First-principles data

Calculations on tetragonal ordered Hf0.25Zr0.75Zn (#123) with r2SCAN yield a wavelength of the dip in reflectivity of 410 nm and a R_min at the reflectivity dip of 49 %.
With r2SCAN, we obtain for hexagonal NiZr6Se2 (#189) a Zr 4d orbital occupancy per atom of 3.2, a band center ε_4d − EF of occupied Zr states of -1.90 eV, a Ni 3d orbital occupancy per atom of 8.7, a band center ε_3d − EF of occupied Ni states of -2.69 eV, a Se 4p orbital occupancy per atom of 4.4 and a band center ε_4p − EF of occupied Se states of -5.64 eV.
With r2SCAN, we obtain for triclinic Al22GdO34 (#2) a 11 component of the elastic stiffness tensor in Voigt notation of 352 GPa, a 12 component of the elastic stiffness tensor in Voigt notation of 132 GPa, a 13 component of the elastic stiffness tensor in Voigt notation of 68.2 GPa, a 22 component of the elastic stiffness tensor in Voigt notation of 365 GPa, a 23 component of the elastic stiffness tensor in Voigt notation of 78.5 GPa and a 33 component of the elastic stiffness tensor in Voigt notation of 263 GPa.
With r2SCAN, we obtain for Y2Co2SnC (Immm) a mean imaginary part of the interband dielectric function from 800 to 2500 nm of 22.
Calculations on monoclinic RuNi2CoLa8 (#10) with r2SCAN yield a perceptual lightness L* of 78, a CIE a* of 0.00, a color parameter b* of 0.00 and a C* of 0.00.
With r²SCAN+rVV10, we obtain for rhombohedral Zr7Cs3BCl20 (#167) a mean atoms-in-molecules (AIM) charge on Cs of 0.89 e, a mean atoms-in-molecules (AIM) charge on Zr of 1.97 e, a mean atoms-in-molecules (AIM) charge on B of -2.34 e and a mean atoms-in-molecules (AIM) charge on Cl of -0.71 e.
With r²SCAN+U+rVV10, we obtain for monoclinic In5MnI7 (#8) a principal component of the electric field gradient at the manganese site of 0.68 ×10²¹ V/m², an EFG asymmetry (Mn) of 0.17, an absolute value of eQV_zz/h at the manganese nucleus of 5.42 MHz and a highest zero-field quadrupole resonance frequency of the Mn nuclei of 1.62 MHz.
Calculations on tetragonal Ag2RbCs2Br7 (#139) with r²SCAN+rVV10 yield a C_abs/V of a small sphere in water (400–700 nm) of 9.0 μm²/μm³ and a C_abs/V of a small sphere in water (700–1350 nm) of 30 μm²/μm³.
With HSE06, we obtain for tetragonal TiTl2I2Cl4 (#139) a calculated Eg (direct) of 2.08 eV, a calculated band-gap energy (incl. SOC) of 1.89 eV and a calculated direct band gap with SOC of 2.04 eV.
Calculations on Sc2Cu3Au (P4mm) with r2SCAN yield a nearest-neighbour bond length d(Sc–Cu) of 2.65 Å, a Cu–Cu nearest-neighbor distance of 2.69 Å and a nearest-neighbour bond length d(Cu–Au) of 2.78 Å.
Calculations on orthorhombic ordered Mg0.75Zn0.25O (#65) with r2SCAN yield a mean atoms-in-molecules (AIM) charge on Mg of 1.75 e, a mean atoms-in-molecules (AIM) charge on Zn of 1.31 e and a mean atoms-in-molecules (AIM) charge on O of -1.64 e.
With r2SCAN, we obtain for KSbTeO6 (P312) an in-plane (ab) electron effective mass of 0.44 mₑ and an electron effective mass along c of 0.97 mₑ.
Calculations on orthorhombic Ir5Ru (#65) with r2SCAN yield an ε1 at 633 nm of -23 and a dielectric loss factor ε″ at 633 nm wavelength of 39.
With r2SCAN, we obtain for tin-119 Mössbauer spectra of trigonal Sn2CuCoHf2 (#156) a site-averaged isomer shift δIS (CaSnO3 or SnO2 reference) of 1.45 mm/s.
Calculations on orthorhombic PbCuCmSe3 (#63) with HSE06 yield a calculated VBM–CBM gap of 2.05 eV.
Calculations on monoclinic FeZnCs6O5 (#8) with r²SCAN+U+rVV10 yield an O 2p orbital occupancy per atom of 5.3 and a centre of gravity of the occupied O 2p states with respect to the top of the valence band of -1.81 eV.
With r²SCAN+rVV10, we obtain for LiInPaBr6 (P-31c) a magnetisation μ0M of 0.038 T.
Calculations on La5Ru2In (I4/mcm) with r2SCAN yield an electronic density of states at the Fermi level N(EF) of 0.98 per eV per atom.
With r²SCAN+rVV10, we obtain for C6H10Cl4CuN8 (P21/c) an electron density-of-states effective mass of 11 mₑ, an effective density of states in the conduction band at 300 K of 8.8e+20 cm⁻³, an energy separation to the next conduction band of the same spin of 0.00 eV, an opposite-spin CB edge relative to the overall CB minimum of 2.15 eV, a mh* of 2.1 mₑ and an effective hole mass for density of states calculations of 1.7 mₑ.
Calculations on cubic Zn8Ag5 (#217) with r2SCAN yield an unscreened Drude plasma frequency ħω_p of 5.99 eV, a lowest plasmon frequency of 9.60 eV, a plasmonic figure of merit −ε′/ε″ at 633 nm of 0.60, a solar absorptance of an opaque sample of 26 %, a luminous transmittance of a 10 nm thick film of 13 % and a mean imaginary part of the interband dielectric function from 800 to 2500 nm of 48.
With r2SCAN, we obtain for orthorhombic Ga2ZnIr (#63) an Ir 5d orbital occupancy per atom of 8.2, a band center ε_5d − EF of occupied Ir states of -3.12 eV, a Zn 3d orbital occupancy per atom of 10, a band center ε_3d − EF of occupied Zn states of -7.44 eV, a Ga 4s orbital occupancy per atom of 1.1 and a band center ε_4s − EF of occupied Ga states of -6.78 eV.
With r2SCAN, we obtain for tetragonal InZnY6 (#139) a cell volume per atom of 29.1 Å³/atom.
With r2SCAN, we obtain for TiTaW2 (F-43m) an imaginary part of the dielectric constant due to interband transitions at 3 eV of 18 and an imaginary part of the dielectric constant due to interband transitions at 5 eV of 20.
With r2SCAN, we obtain for La8Sn5Sb (I-4) a mean atoms-in-molecules (AIM) charge on La of 1.36 e, a mean atoms-in-molecules (AIM) charge on Sn of -1.84 e and a mean atoms-in-molecules (AIM) charge on Sb of -1.73 e.